Relaxed structures from a DFT study of an O vacancy near the interface of SiO2 on the polar faces of 4H-SiC

They can include metastable forms and reference structures, such as a clean host or a free molecule. Learned potentials proposed many of the starting structures, and made any amorphous part.

A reaction's end (C91H9O62Si120, charge +1), relaxed in r2SCAN:
282
Lattice="11.0972 0 0 -0.4268 11.089 0 -0.8096 0.6209 25.9901" pbc="T T T"
C 4.069 4.639 0.497
C 4.939 1.637 0.638
C 3.182 7.632 0.622
C 7.968 1.047 0.723
C 1.893 2.386 0.749
C 0.982 5.308 0.717
C 6.168 6.868 0.693
C 8.287 9.031 0.696
C 2.323 10.565 0.748
C 10.857 0.115 0.752
C 10.022 3.058 0.77
C 7.04 3.894 0.768
C 9.192 6.072 0.805
C 0.192 8.293 0.794
C 5.311 9.82 0.777
Si 3.632 2.901 1.229
Si 2.763 5.857 1.165
Si 6.603 2.18 1.34
Si 5.747 5.134 1.29
Si 7.863 7.324 1.349
Si 4.888 8.09 1.332
Si 1.902 8.823 1.338
Si 7.04 10.327 1.265
Si 1.466 0.667 1.373
Si 0.614 3.584 1.374
Si 8.744 4.322 1.382
Si -0.217 6.589 1.429
Si 9.993 9.503 1.374
Si 4.04 11.046 1.357
Si 9.639 1.371 1.485
C 2.756 5.846 3.118
C 6.599 2.153 3.227
C 3.625 2.901 3.155
C 5.734 5.114 3.188
C 7.881 7.322 3.228
C 4.884 8.074 3.212
C 1.91 8.808 3.224
C 7.04 10.315 3.184
C 4.039 11.038 3.234
C 1.473 0.671 3.252
C 9.607 1.391 3.319
C 0.624 3.613 3.252
C 8.741 4.359 3.254
C -0.216 6.574 3.281
C 10.006 9.524 3.252
Si 5.314 3.389 3.837
Si 2.345 4.128 3.815
Si 7.443 5.596 3.849
Si 4.454 6.343 3.819
Si 1.502 7.074 3.846
Si 6.597 8.573 3.832
Si 6.175 0.431 3.855
Si 3.189 1.181 3.851
Si 0.215 1.899 3.913
Si 8.303 2.635 3.883
Si 10.45 4.846 3.886
Si 9.587 7.807 3.884
Si 3.611 9.309 3.86
Si 0.624 10.029 3.875
Si 8.731 10.754 3.892
C 6.172 0.418 5.749
C 5.315 3.382 5.738
C 2.345 4.126 5.728
C 7.444 5.597 5.741
C 4.456 6.344 5.724
C 1.496 7.074 5.743
C 6.593 8.567 5.732
C 3.186 1.174 5.755
C 0.203 1.899 5.788
C 8.299 2.633 5.764
C 10.445 4.851 5.765
C 9.587 7.809 5.766
C 3.61 9.305 5.755
C 0.624 10.031 5.77
C 8.727 10.757 5.773
Si 1.484 0.67 6.4
Si 9.581 1.397 6.383
Si 6.588 2.139 6.374
Si 3.615 2.894 6.382
Si 0.642 3.63 6.378
Si 8.73 4.362 6.37
Si 5.732 5.112 6.358
Si 2.765 5.845 6.379
Si -0.214 6.579 6.369
Si 7.867 7.328 6.36
Si 4.887 8.068 6.368
Si 1.91 8.799 6.386
Si 10.013 9.533 6.396
Si 7.017 10.279 6.392
Si 4.039 11.027 6.387
C 8.731 4.359 8.249
C 5.726 5.112 8.244
C -0.213 6.583 8.247
C 7.862 7.333 8.238
C 1.479 0.672 8.292
C 9.577 1.393 8.257
C 6.581 2.129 8.259
C 3.613 2.887 8.285
C 0.644 3.629 8.259
C 2.759 5.843 8.28
C 4.886 8.065 8.266
C 1.907 8.799 8.28
C 10.011 9.537 8.282
C 7.014 10.281 8.286
C 4.034 11.022 8.287
Si 6.992 3.859 8.839
Si 9.162 6.115 8.829
Si 7.873 0.919 8.914
Si 4.882 1.653 8.938
Si 1.909 2.402 8.925
Si 10.038 3.109 8.851
Si 4.033 4.609 8.918
Si 1.052 5.348 8.91
Si 6.163 6.832 8.889
Si 3.188 7.567 8.916
Si 0.197 8.302 8.902
Si 8.296 9.047 8.903
Si 5.308 9.785 8.921
Si 2.33 10.524 8.916
Si -0.664 11.268 8.908
C 10.047 3.097 10.715
C 6.981 3.849 10.694
C 9.159 6.12 10.681
C 7.874 0.923 10.828
C 1.904 2.408 10.837
C 4.035 4.608 10.831
C 1.048 5.343 10.824
C 6.162 6.829 10.791
C 3.189 7.567 10.827
C 0.19 8.296 10.796
C 8.292 9.045 10.801
C 5.305 9.784 10.831
C 2.323 10.524 10.81
C -0.671 11.275 10.805
C 4.877 1.65 10.873
Si 8.728 4.355 11.109
Si 1.468 0.674 11.418
Si 5.767 5.092 11.397
Si -0.261 6.561 11.402
Si 7.878 7.299 11.393
Si 1.893 8.798 11.423
Si 10.009 9.543 11.399
Si 7.016 10.28 11.442
Si 9.582 1.427 11.451
Si 6.602 2.164 11.454
Si 3.597 2.899 11.504
Si 0.6 3.622 11.458
Si 2.76 5.843 11.458
Si 4.897 8.059 11.465
Si 4.017 10.999 11.483
C 8.733 4.339 12.836
C 1.469 0.674 13.286
C 5.809 5.078 13.285
C -0.29 6.532 13.31
C 7.894 7.27 13.296
C 1.873 8.793 13.306
C 10.008 9.557 13.274
C 7.013 10.279 13.336
C 9.576 1.453 13.434
C 6.614 2.174 13.395
C 0.558 3.624 13.42
C 2.777 5.855 13.37
C 4.911 8.051 13.417
C 4.011 10.979 13.415
C 3.576 2.915 13.479
Si 7.63 5.437 13.81
Si 8.349 2.879 13.89
Si 10.189 4.792 13.863
Si 4.546 6.294 13.933
Si 1.414 7.068 13.906
Si 9.59 7.812 13.854
Si 0.607 10.037 13.891
Si 8.722 10.781 13.93
Si 6.163 0.426 13.971
Si 3.155 1.144 13.98
Si 0.211 1.875 13.994
Si 5.342 3.409 13.973
Si 2.241 4.191 14.047
Si 6.653 8.525 13.967
Si 3.552 9.214 14.033
C 8.714 4.405 15.162
H 1.259 7.144 15.355
O 9.531 7.951 15.491
O 6.044 0.424 15.595
O 2.935 1.015 15.627
O 5.503 3.615 15.613
O 4.769 6.158 15.573
O 6.975 8.57 15.61
O 0.652 10.194 15.553
O 8.727 10.532 15.57
O 0.398 1.653 15.672
O 1.988 4.47 15.671
O 3.326 8.942 15.667
Si 8.476 9.018 16.118
Si 1.495 0.538 16.208
H 8.694 4.446 16.248
Si 5.174 4.905 16.531
Si 6.201 0.748 17.148
H 10.363 1.71 17.088
Si 2.391 5.113 17.105
O 2.439 6.735 17.125
Si 3.114 8.204 17.096
O 7.414 1.799 17.328
O 3.871 4.554 17.431
O 6.26 5.276 17.672
O 8.744 8.973 17.696
O 4.855 1.428 17.767
O 4.571 8.155 17.784
O 1.149 11.471 17.848
O 6.074 10.415 17.892
O 9.985 1.497 17.956
O 2.126 9.079 18.096
O 1.481 4.574 18.332
Si 8.585 2.15 18.381
O 8.726 3.766 18.53
Si 5.566 9.077 18.648
O 8.921 6.483 18.699
Si 8.379 7.988 18.907
Si 1.585 10.337 18.903
O 6.787 8.123 19.126
Si 4.525 2.211 19.15
O 2.954 2.574 19.268
Si 5.861 5.027 19.263
O 5.463 3.471 19.43
Si 8.684 5.072 19.488
Si 1.862 3.696 19.652
H 4.817 5.929 19.742
H 0.13 10.025 19.688
O 8.142 1.442 19.775
O 4.755 9.549 19.952
O 7.211 5.218 20.141
O 0.502 2.997 20.199
O 9.152 8.604 20.201
O 2.433 10.665 20.232
O 4.907 1.158 20.314
O 9.793 4.896 20.644
Si 4.037 10.761 20.709
O 2.436 4.632 20.873
Si 10.04 9.69 20.922
Si 8.643 1.211 21.281
Si -0.527 3.63 21.298
O 9.298 11.038 21.285
O 9.496 2.508 21.723
O 1.074 6.696 21.739
O -0.137 9.04 22.037
O 7.352 0.903 22.206
Si 1.671 5.24 22.175
O 4.534 10.639 22.236
O 0.408 4.234 22.493
Si 0.242 7.62 22.769
Si 5.622 11.516 23.089
O 9.98 6.837 23.196
O 2.545 5.513 23.502
O 5.211 1.572 23.813
O 1.177 7.928 24.039
O 8.859 4.472 24.079
O 4.122 3.707 24.214
O 9.768 2.035 24.301
O 5.088 6.001 24.3
O 3.958 8.203 24.26
O 6.691 8.256 24.265
O 2.393 10.129 24.321
O 8.717 10.38 24.309
O 6.172 10.66 24.32
O 0.004 11.24 24.315
O 2.622 1.594 24.355
Si 9.6 5.894 24.467
Si 3.693 5.181 24.61
Si 4.075 2.213 24.75
Si 5.336 7.52 24.819
Si 2.47 8.579 24.774
Si 7.331 9.671 24.842
Si 1.503 11.329 24.901
Si 9.64 11.633 24.885
Si 8.808 3.133 25.036
O 7.452 2.151 25.31
O -0.079 5.691 25.269
O 8.551 6.772 25.342
H 1.002 3.018 25.644
H 6.262 4.503 25.663
H -0.64 8.868 25.689
H 4.466 10.45 25.675

A reaction's end (C91H9O62Si120, charge +1), relaxed in r2SCAN:
282
Lattice="11.0972 0 0 -0.4268 11.089 0 -0.8096 0.6209 25.9901" pbc="T T T"
C 4.082 4.645 0.493
C 4.951 1.643 0.633
C 3.192 7.637 0.609
C 7.98 1.058 0.715
C 1.904 2.394 0.746
C 0.995 5.316 0.711
C 6.181 6.876 0.683
C 8.308 9.045 0.672
C 2.334 10.573 0.742
C 10.867 0.123 0.755
C 10.034 3.068 0.769
C 7.051 3.903 0.761
C 9.206 6.082 0.793
C 0.204 8.3 0.787
C 5.324 9.827 0.768
Si 3.644 2.908 1.226
Si 2.775 5.864 1.161
Si 6.614 2.188 1.336
Si 5.758 5.141 1.285
Si 7.877 7.333 1.336
Si 4.899 8.096 1.323
Si 1.915 8.828 1.331
Si 7.053 10.336 1.254
Si 1.481 0.675 1.375
Si 0.626 3.594 1.372
Si 8.755 4.333 1.376
Si -0.205 6.595 1.425
Si 10.007 9.508 1.372
Si 4.052 11.052 1.353
Si 9.646 1.383 1.484
C 2.765 5.851 3.113
C 1.482 0.676 3.249
C 6.608 2.158 3.221
C 3.634 2.905 3.151
C 0.633 3.618 3.249
C 8.749 4.366 3.248
C 5.742 5.12 3.183
C 7.891 7.329 3.217
C 4.892 8.079 3.204
C 1.919 8.812 3.218
C 10.014 9.529 3.247
C 7.05 10.319 3.174
C 4.048 11.043 3.229
C 9.615 1.397 3.316
C -0.208 6.579 3.276
Si 5.323 3.394 3.834
Si 2.354 4.133 3.814
Si 7.451 5.602 3.844
Si 4.462 6.348 3.816
Si 1.51 7.079 3.843
Si 6.605 8.578 3.826
Si 6.184 0.436 3.85
Si 3.198 1.185 3.85
Si 0.223 1.904 3.912
Si 8.31 2.641 3.881
Si 10.458 4.851 3.883
Si 9.595 7.811 3.88
Si 3.62 9.313 3.857
Si 0.633 10.033 3.873
Si 8.739 10.759 3.889
C 6.177 0.42 5.744
C 5.32 3.384 5.735
C 2.351 4.128 5.726
C 7.45 5.6 5.736
C 4.461 6.346 5.72
C 1.501 7.077 5.74
C 6.598 8.569 5.726
C 3.192 1.176 5.752
C 0.209 1.9 5.786
C 8.304 2.635 5.761
C 10.451 4.852 5.762
C 9.592 7.81 5.762
C 3.615 9.307 5.752
C 0.63 10.033 5.767
C 8.732 10.758 5.769
Si 1.489 0.671 6.4
Si 9.586 1.399 6.381
Si 6.592 2.14 6.373
Si 3.62 2.895 6.383
Si 0.647 3.631 6.378
Si 8.734 4.364 6.368
Si 5.736 5.114 6.357
Si 2.77 5.847 6.378
Si -0.209 6.581 6.368
Si 7.871 7.33 6.358
Si 4.891 8.07 6.367
Si 1.915 8.801 6.386
Si 10.017 9.535 6.394
Si 7.021 10.281 6.39
Si 4.044 11.029 6.386
C 8.732 4.358 8.246
C 5.728 5.112 8.242
C -0.211 6.582 8.245
C 7.863 7.332 8.235
C 1.482 0.67 8.291
C 9.579 1.392 8.255
C 6.582 2.128 8.258
C 3.615 2.885 8.285
C 0.647 3.628 8.258
C 2.761 5.841 8.279
C 4.888 8.065 8.264
C 1.909 8.798 8.278
C 10.013 9.536 8.279
C 7.015 10.28 8.283
C 4.036 11.021 8.286
Si 6.993 3.858 8.839
Si 9.163 6.114 8.827
Si 7.874 0.918 8.914
Si 4.883 1.651 8.942
Si 1.911 2.4 8.928
Si 10.04 3.108 8.85
Si 4.034 4.607 8.921
Si 1.054 5.346 8.911
Si 6.163 6.831 8.889
Si 3.189 7.565 8.918
Si 0.199 8.301 8.902
Si 8.296 9.046 8.901
Si 5.308 9.784 8.923
Si 2.332 10.523 8.92
Si -0.662 11.267 8.908
C 10.046 3.094 10.714
C 6.979 3.846 10.693
C 9.157 6.116 10.678
C 7.873 0.92 10.826
C 1.903 2.403 10.84
C 4.032 4.602 10.834
C 1.047 5.338 10.824
C 6.157 6.826 10.791
C 3.186 7.563 10.827
C 0.19 8.292 10.795
C 8.289 9.042 10.797
C 5.301 9.78 10.832
C 2.322 10.52 10.814
C -0.671 11.271 10.803
C 4.875 1.645 10.878
Si 8.726 4.352 11.11
Si 1.467 0.669 11.423
Si 5.764 5.088 11.399
Si -0.262 6.556 11.401
Si 7.874 7.295 11.389
Si 1.891 8.794 11.43
Si 10.007 9.539 11.396
Si 7.012 10.276 11.44
Si 9.582 1.423 11.452
Si 6.6 2.16 11.457
Si 3.594 2.892 11.515
Si 0.598 3.617 11.462
Si 2.758 5.838 11.463
Si 4.89 8.056 11.471
Si 4.013 10.994 11.495
C 8.729 4.333 12.836
C 1.465 0.664 13.29
C 5.803 5.072 13.287
C -0.294 6.525 13.306
C 7.886 7.264 13.287
C 1.868 8.787 13.313
C 10.002 9.55 13.267
C 7.006 10.273 13.33
C 9.573 1.447 13.433
C 6.61 2.168 13.397
C 0.554 3.616 13.424
C 2.772 5.848 13.374
C 4.899 8.046 13.424
C 4.005 10.972 13.433
C 3.57 2.905 13.495
Si 7.625 5.432 13.809
Si 9.583 7.805 13.844
Si 8.345 2.872 13.889
Si 10.186 4.786 13.863
Si 4.54 6.287 13.94
Si 1.409 7.061 13.911
Si 0.598 10.028 13.896
Si 8.715 10.774 13.922
Si 6.16 0.42 13.977
Si 3.143 1.13 14.008
Si 0.211 1.862 14.001
Si 5.337 3.402 13.98
Si 6.642 8.519 13.957
Si 2.235 4.186 14.055
Si 3.54 9.207 14.064
C 8.71 4.4 15.162
H 1.249 7.131 15.359
O 9.517 7.938 15.478
O 6.066 0.423 15.602
O 5.504 3.609 15.618
O 4.769 6.148 15.578
O 6.956 8.56 15.596
O 0.625 10.172 15.553
O 8.713 10.522 15.559
O 2.911 0.979 15.651
O 0.4 1.633 15.673
O 1.973 4.476 15.676
O 3.299 8.942 15.699
Si 8.457 9.005 16.096
H 8.69 4.443 16.249
Si 1.472 0.496 16.253
Si 5.165 4.895 16.539
H 10.387 1.777 16.995
Si 2.38 5.121 17.11
O 2.433 6.738 17.135
Si 6.188 0.744 17.16
Si 3.068 8.23 17.152
O 7.404 1.788 17.372
O 3.856 4.545 17.431
O 4.842 1.448 17.744
O 6.243 5.256 17.691
O 8.713 8.958 17.664
O 4.542 8.167 17.82
O 10.021 1.566 17.87
O 6.042 10.419 17.918
O 1.072 11.401 17.883
O 2.057 9.057 18.158
O 1.466 4.582 18.337
Si 8.619 2.136 18.365
O 8.692 3.743 18.608
Si 5.549 9.079 18.684
O 8.888 6.483 18.75
Si 8.392 8.016 18.917
Si 1.379 10.257 19.018
Si 4.486 2.195 19.137
O 2.912 2.55 19.243
O 6.802 8.163 19.175
Si 5.819 5.012 19.277
O 5.416 3.457 19.453
Si 8.639 5.074 19.534
Si 1.84 3.681 19.642
O 8.305 1.295 19.739
H 4.776 5.922 19.74
O 4.736 9.535 19.991
O 9.274 8.694 20.102
O 0.464 3.007 20.19
O 7.16 5.207 20.173
O 4.867 1.133 20.291
O 2.377 10.636 20.267
Si -0.63 9.662 20.56
O 9.743 4.894 20.7
Si 3.97 10.744 20.706
O 2.436 4.582 20.88
Si 8.655 1.194 21.281
Si -0.541 3.634 21.308
O 9.373 10.941 21.442
O 9.498 2.481 21.733
O 1.09 6.658 21.718
O -0.046 9.025 21.931
O 7.358 0.869 22.174
Si 1.678 5.21 22.175
O 4.497 10.656 22.237
H 9.346 10.605 22.372
O 0.406 4.214 22.503
Si 0.275 7.63 22.718
Si 5.604 11.508 23.068
O 10.007 6.866 23.183
O 2.548 5.493 23.502
O 5.236 1.583 23.809
O 1.203 7.932 24.001
O 8.879 4.492 24.075
O 4.153 3.714 24.216
O 8.735 10.417 24.248
O 2.64 1.602 24.347
O 9.79 2.058 24.305
O 5.093 6.013 24.29
O 3.976 8.222 24.252
O 6.707 8.262 24.252
O 2.399 10.137 24.315
O 6.187 10.664 24.293
O 0.012 11.258 24.309
Si 9.625 5.92 24.451
Si 3.705 5.184 24.606
Si 4.095 2.22 24.745
Si 5.348 7.53 24.808
Si 2.481 8.585 24.757
Si 7.345 9.68 24.819
Si 1.518 11.34 24.896
Si 9.659 11.663 24.902
Si 8.822 3.158 25.036
O 7.473 2.162 25.302
O -0.062 5.704 25.263
O 8.574 6.793 25.331
H 1.013 3.026 25.641
H 6.271 4.511 25.657
H -0.627 8.87 25.682
H 4.474 10.456 25.666

A reaction's end (C91H9O62Si120, charge +1), relaxed in HSE06:
282
Lattice="11.0972 0 0 -0.4268 11.089 0 -0.8096 0.6209 25.9901" pbc="T T T"
C 4.067 4.64 0.51
C 3.178 7.633 0.638
C 7.97 1.055 0.736
C 4.941 1.638 0.655
C 0.979 5.308 0.728
C 6.164 6.869 0.711
C 8.283 9.038 0.713
C 10.857 0.119 0.775
C 1.893 2.387 0.769
C 10.022 3.06 0.795
C 7.038 3.897 0.786
C 9.192 6.074 0.811
C 0.19 8.296 0.814
C 5.312 9.823 0.791
C 2.323 10.567 0.768
Si 3.633 2.902 1.244
Si 2.76 5.857 1.181
Si 5.743 5.135 1.304
Si 4.886 8.093 1.346
Si 7.04 10.335 1.283
Si 1.466 0.669 1.394
Si 6.604 2.182 1.361
Si 0.615 3.586 1.394
Si 8.743 4.326 1.399
Si -0.219 6.59 1.446
Si 7.862 7.327 1.36
Si 1.901 8.825 1.356
Si 9.99 9.505 1.391
Si 4.041 11.048 1.373
Si 9.638 1.373 1.507
C 2.756 5.847 3.128
C 6.598 2.155 3.242
C 3.626 2.902 3.167
C 5.732 5.116 3.2
C 7.881 7.323 3.238
C 4.883 8.076 3.224
C 1.91 8.809 3.239
C 7.039 10.317 3.196
C 4.039 11.04 3.247
C 1.473 0.672 3.268
C 9.606 1.393 3.338
C 0.624 3.614 3.268
C 8.74 4.361 3.268
C -0.217 6.576 3.295
C 10.004 9.526 3.267
Si 5.314 3.391 3.847
Si 2.346 4.129 3.825
Si 4.452 6.345 3.828
Si 6.596 8.576 3.84
Si 6.175 0.433 3.866
Si 3.189 1.183 3.862
Si 0.215 1.9 3.926
Si 8.302 2.637 3.895
Si 10.449 4.848 3.897
Si 7.441 5.598 3.858
Si 1.502 7.075 3.856
Si 9.586 7.808 3.894
Si 3.611 9.311 3.871
Si 0.623 10.03 3.887
Si 8.73 10.755 3.904
C 5.315 3.383 5.745
C 2.346 4.127 5.734
C 7.444 5.598 5.747
C 4.455 6.345 5.729
C 1.497 7.075 5.748
C 6.592 8.568 5.737
C 6.172 0.419 5.756
C 3.186 1.175 5.762
C 0.203 1.899 5.797
C 8.299 2.634 5.772
C 10.445 4.851 5.772
C 9.587 7.809 5.773
C 3.61 9.306 5.762
C 0.624 10.031 5.777
C 8.726 10.756 5.781
Si 1.484 0.67 6.404
Si 9.581 1.397 6.386
Si 6.587 2.139 6.377
Si 3.615 2.894 6.387
Si 0.643 3.63 6.381
Si 8.729 4.363 6.373
Si 5.731 5.113 6.36
Si 2.765 5.845 6.383
Si -0.213 6.58 6.371
Si 7.866 7.329 6.362
Si 4.887 8.069 6.37
Si 1.91 8.8 6.39
Si 10.012 9.533 6.4
Si 7.016 10.279 6.396
Si 4.039 11.028 6.391
C 8.731 4.359 8.25
C 5.726 5.113 8.243
C -0.211 6.583 8.246
C 7.861 7.334 8.236
C 1.48 0.671 8.293
C 9.577 1.392 8.257
C 6.58 2.127 8.259
C 3.613 2.886 8.286
C 0.646 3.629 8.258
C 2.76 5.842 8.28
C 4.886 8.065 8.265
C 1.908 8.798 8.28
C 10.011 9.537 8.283
C 7.013 10.281 8.287
C 4.034 11.022 8.287
Si 10.04 3.107 8.845
Si 6.99 3.859 8.833
Si 9.162 6.117 8.821
Si 7.873 0.919 8.912
Si 4.882 1.653 8.938
Si 1.91 2.402 8.923
Si 4.034 4.609 8.916
Si 1.053 5.347 8.908
Si 6.163 6.832 8.885
Si 3.188 7.566 8.913
Si 0.198 8.302 8.898
Si 8.296 9.047 8.899
Si 5.307 9.785 8.919
Si 2.331 10.524 8.914
Si -0.664 11.268 8.905
C 10.05 3.094 10.706
C 6.98 3.847 10.684
C 9.16 6.12 10.669
C 7.875 0.922 10.822
C 1.905 2.408 10.831
C 4.035 4.607 10.824
C 1.05 5.341 10.817
C 6.162 6.829 10.783
C 3.19 7.566 10.819
C 0.192 8.294 10.789
C 8.291 9.045 10.794
C 5.305 9.783 10.825
C 2.324 10.524 10.805
C -0.67 11.274 10.798
C 4.877 1.649 10.868
Si 8.729 4.354 11.086
Si 1.468 0.674 11.407
Si 9.583 1.426 11.444
Si 6.603 2.163 11.445
Si 5.768 5.091 11.384
Si 2.761 5.841 11.448
Si -0.26 6.559 11.39
Si 7.879 7.298 11.38
Si 1.894 8.797 11.413
Si 10.01 9.541 11.386
Si 7.016 10.279 11.431
Si 3.598 2.898 11.497
Si 0.6 3.62 11.45
Si 4.897 8.058 11.456
Si 4.018 10.998 11.477
C 8.734 4.336 12.81
C 1.468 0.672 13.272
C 5.813 5.077 13.269
C -0.289 6.527 13.292
C 7.895 7.265 13.278
C 1.874 8.791 13.292
C 10.009 9.554 13.257
C 7.013 10.277 13.323
C 9.575 1.451 13.421
C 6.616 2.174 13.381
C 0.558 3.622 13.407
C 2.779 5.853 13.355
C 4.913 8.05 13.403
C 4.012 10.977 13.407
C 3.576 2.915 13.467
Si 10.188 4.789 13.838
Si 7.634 5.433 13.785
Si 9.591 7.808 13.832
Si 8.35 2.88 13.865
Si 4.548 6.291 13.915
Si 1.416 7.064 13.887
Si 6.657 8.522 13.946
Si 0.608 10.035 13.873
Si 8.723 10.775 13.912
Si 6.165 0.427 13.959
Si 3.153 1.142 13.966
Si 0.211 1.872 13.98
Si 5.344 3.41 13.956
Si 2.241 4.191 14.032
Si 3.553 9.211 14.02
C 8.716 4.403 15.127
H 1.26 7.137 15.336
O 9.535 7.942 15.467
O 0.652 10.192 15.53
O 8.73 10.517 15.548
O 6.055 0.434 15.582
O 2.929 1.012 15.609
O 5.505 3.621 15.592
O 4.774 6.156 15.552
O 6.982 8.561 15.584
O 0.396 1.647 15.655
O 1.987 4.474 15.654
O 3.326 8.937 15.653
Si 8.479 9.005 16.091
Si 1.492 0.531 16.187
H 8.699 4.444 16.212
Si 5.174 4.906 16.511
Si 6.2 0.75 17.138
H 10.363 1.723 17.075
Si 2.392 5.117 17.084
O 2.44 6.737 17.098
Si 3.108 8.206 17.083
O 7.418 1.786 17.334
O 3.871 4.559 17.407
O 4.857 1.439 17.75
O 6.252 5.272 17.656
O 8.741 8.951 17.667
O 4.554 8.17 17.788
O 1.147 11.454 17.826
O 9.989 1.514 17.942
O 6.055 10.417 17.88
O 2.106 9.066 18.078
O 1.49 4.588 18.319
Si 8.589 2.153 18.376
O 8.716 3.769 18.516
Si 5.562 9.082 18.644
O 8.916 6.478 18.704
Si 8.376 7.985 18.889
Si 1.58 10.327 18.886
Si 4.518 2.216 19.132
O 6.787 8.13 19.109
Si 5.85 5.026 19.245
O 2.951 2.584 19.251
O 5.452 3.473 19.418
Si 8.671 5.065 19.483
Si 1.865 3.709 19.638
H 4.809 5.929 19.724
H 0.137 10.021 19.686
O 8.165 1.45 19.777
O 4.774 9.555 19.961
O 7.197 5.214 20.126
O 0.506 3.013 20.181
O 9.157 8.611 20.171
O 2.44 10.651 20.206
O 4.893 1.161 20.292
O 9.77 4.872 20.644
Si 4.037 10.765 20.698
O 2.438 4.639 20.862
Si 10.035 9.676 20.92
Si 8.653 1.206 21.281
Si -0.521 3.622 21.289
O 9.292 11.02 21.283
O 9.528 2.483 21.73
O 1.078 6.689 21.752
O -0.15 9.016 22.031
O 7.354 0.911 22.199
Si 1.678 5.232 22.172
O 4.531 10.664 22.226
O 0.416 4.227 22.477
Si 0.245 7.609 22.779
Si 5.625 11.526 23.084
O 9.99 6.824 23.219
O 2.55 5.49 23.502
O 5.219 1.574 23.825
O 1.184 7.929 24.041
O 8.859 4.471 24.113
O 4.135 3.706 24.237
O 9.757 2.035 24.327
O 5.079 6.009 24.317
O 3.954 8.209 24.283
O 6.687 8.259 24.295
O 2.382 10.13 24.342
O 8.719 10.383 24.34
O 6.177 10.66 24.307
O 0.004 11.257 24.341
O 2.632 1.592 24.376
Si 9.602 5.89 24.493
Si 3.693 5.178 24.621
Si 4.084 2.212 24.765
Si 5.33 7.525 24.839
Si 2.466 8.583 24.791
Si 7.326 9.679 24.857
Si 1.503 11.335 24.923
Si 9.638 11.637 24.911
Si 8.806 3.132 25.066
O 7.452 2.155 25.348
O -0.084 5.695 25.3
O 8.557 6.769 25.366
H 1.002 3.015 25.665
H 6.259 4.504 25.682
H -0.641 8.873 25.71
H 4.471 10.454 25.689
